Simulation summary

SiH3(NiPr2)/monolayer MoS2, freestanding, molecular adsorption, coverage 0.72 nm⁻² / rev-vdW-DF2//r2SCAN+rVV10 (remark: not checked against measurements) / adsorption energy (negative if bound) -0.52 eV
SiH3(NMe2) adsorbed on Mo(110), with half a layer of O in threefold hollows (2×1), coverage 0.89 per nm², intact / rev-vdW-DF2 (remark: not checked against measurements; at best metastable, as a reacted form is lower in r2SCAN+rVV10) / adsorption energy (negative if bound) -0.91 eV
AlMe3 adsorbed on dried amorphous SiO2, with strained, exposed Si and 1.4 free OH per nm², molecular adsorption, coverage 0.69 nm⁻² / RPA+rSE@PBEsol//r2SCAN+rVV10 (remark: not checked against measurements; partly dissociated, with a bond stretched by over 18%; one small patch, and a learned potential made the glass; counts from the monomer, though the vapour can be largely dimers; the surface is metastable, as it has a lower form; at best metastable, as a reacted form is lower in r2SCAN+rVV10) / adsorption energy (negative if bound) -1.45 eV
H2S adsorbed on amorphous Al2O3 with 7.2 F per nm², molecular adsorption, coverage 0.90 nm⁻² / RPA@PBEsol//r2SCAN+rVV10 (remark: not checked against measurements; one small patch, and a learned potential made the glass; the surface is metastable, as it has a lower form; a bond of the surface opens) / adsorption energy (negative if bound) -0.75 eV
YCp3 adsorbed on bare Cu(111), molecular adsorption, coverage 1.14 nm⁻² / r2SCAN+rVV10 (remark: this method missed its lab check) / adsorption energy (negative if bound) -1.07 eV
AlCl3 adsorbed on hydroxylated monoclinic ZrO2(001), with 7.5 bridging OH per nm², coverage 0.93 per nm², intact / r2SCAN+rVV10 (remark: not checked against measurements; counts from the monomer, though the vapour can be largely dimers) / adsorption energy (negative if bound) -2.84 eV
PhSH adsorbed on amorphous Si3N4 with 4.3 NH2 and 4.3 NH per nm², coverage 0.86 per nm², intact / r2SCAN+rVV10 (remark: not checked against measurements; one small patch, and a learned potential made the glass; the surface is metastable, as it has a lower form) / adsorption energy (negative if bound) -0.82 eV
tBuNH2 adsorbed on Ru(0001), with a full layer of H in fcc hollows, molecular adsorption, coverage 0.99 nm⁻² / vdW-DF2 (remark: not checked against measurements) / adsorption energy (negative if bound) -0.42 eV
Hf(OMe)4 adsorbed on bare monoclinic WO3(001), coverage 0.92 per nm², intact / HSE06-D3//r2SCAN+rVV10 (remark: not checked against measurements; partly dissociated, with a bond stretched by over 18%; counts from the monomer, though the vapour can be largely dimers) / adsorption energy (negative if bound) -1.76 eV
atomic F adsorbed on bare amorphous HfO2, adsorbate density 0.84 nm^-2 / RPBE-D3//r2SCAN+rVV10 (remark: not checked against measurements; one small patch, and a learned potential made the glass) / adsorption energy (negative if bound) -3.04 eV / E_ad referenced to 0.5 F2 -2.06 eV
SiH4 adsorbed on Si-terminated CoSi2(111) precovered with 6.3 CH2CHCH2 per nm², 1.12 nm² cell / optB88-vdW//rev-vdW-DF2 (remark: the same calculation in rev-vdW-DF2 missed its lab check on clean surfaces; the surface itself rearranges; the search may have missed a lower arrangement of the layer) / adsorption energy E_ads (negative = bound) -0.36 eV / change in adsorption energy relative to the clean surface (positive = weaker binding) -0.10 eV
SiCl4 adsorption on the pristine WC(0001) slab with W termination, molecular adsorption, coverage 1.14 nm⁻² / vdW-DF2 (remark: the same calculation in r2SCAN+rVV10 missed its lab check; at best metastable, as a reacted form is lower in r2SCAN+rVV10) / adsorption energy (negative if bound) -0.41 eV
C2H2 adsorbed on bare Si(100), with buckled dimers (p(2×2)), coverage 0.85 per nm², intact / r2SCAN+rVV10 (remark: this method missed its lab check) / adsorption energy (negative if bound) -3.04 eV
OH adsorbate on a clean wurtzite ZnO(10-10) slab, molecular adsorption, coverage 0.75 nm⁻² / rev-vdW-DF2//r2SCAN+rVV10 (remark: not checked against measurements; a self-trapped state could be lower; the gap nearly closes, so it's sensitive to the cell and method) / adsorption energy (negative if bound) -2.10 eV
atomic F adsorbed on bare diamond(100), with symmetric dimers (2×1), adsorbate density 0.99 nm^-2 / RPBE-D3//r2SCAN+rVV10 (remark: the same calculation in r2SCAN+rVV10 missed its lab check) / adsorption energy (negative if bound) -4.28 eV / E_ad referenced to 0.5 F2 -3.31 eV
C2H6 adsorbed on Ni-terminated δ-Ni2Si(100) (axes b < a < c) / r2SCAN+rVV10//rev-vdW-DF2 (remark: the same calculation in rev-vdW-DF2 missed its lab check) / adsorption energy E_ads (negative = bound) -0.48 eV / formation energy (reference species: CH4(g), H2(g)) 0.32 eV
CoCp(CO)2 adsorbed on bare W(110), molecular adsorption, coverage 0.88 nm⁻² / r2SCAN+rVV10 (remark: this method missed its lab check; at best metastable, as a reacted form is lower in r2SCAN+rVV10) / adsorption energy (negative if bound) -4.70 eV